DFT results

[r²SCAN] Ca8MgZn2 (space group C2/m): mean atomic volume = 34.7 Å^3/atom
[r²SCAN] barium magnesium platinum antimonide Ba₂MgPt₄Sb₃ (space group P-4m2, tetragonal): mean atomic volume = 23.8 Å^3/atom